Q: What does HSE06 hybrid DFT give for an As vacancy in the interfacial region between HfO2 and the Ga-terminated GaAs(001) substrate (1.8 Å into the GaAs from interface 1, the upper cation-terminated (001) face of GaAs against HfO2, at a site bonded to 4 Ga) (remark: one site in one model; this method missed its lab check)?
A: The Fermi level above the amorphous HfO2 VBM at which charge states +1 and 0 have equal formation energy is 3.05 eV, the conduction band minimum of amorphous HfO2 minus the (+1/0) charge transition level is 2.50 eV, the E(0/-1) − EV, with EV of GaAs is 0.90 eV, the depth of the (0/-1) level below the GaAs conduction band minimum is 0.35 eV, the Fermi level above the amorphous HfO2 VBM at which charge states 0 and -1 have equal formation energy is 3.07 eV and the conduction band minimum of amorphous HfO2 minus the (0/-1) charge transition level is 2.49 eV.

Task: estimate the HSE06 hybrid DFT result for near-interfacial V_O defect with one H atom added, a-HfO2 on a-Al2O3 (0.9 Å into the amorphous Al2O3 from interface 1) (remark: one site in one model; a metastable level; the passivant doesn't stay bonded at the defect; a nearby site is lower; a lower state of another sort isn't counted; includes a wider rearrangement of the stack; its depth differs with its charge; this method missed its lab check).
Answer: Fermi level above the amorphous HfO2 VBM at which charge states +3 and +2 have equal formation energy 4.02 eV

Q: What does HSE06 hybrid DFT give for an O vacancy with added H near the interface of amorphous HfO2 on amorphous SiO2 (model 2) (0.3 Å into the amorphous HfO2 from interface 1) (remark: one site in one model; a metastable level; the glass itself may hold the carrier; this method missed its lab check)?
A: The Fermi level above the amorphous HfO2 VBM at which charge states +1 and 0 have equal formation energy is 4.90 eV.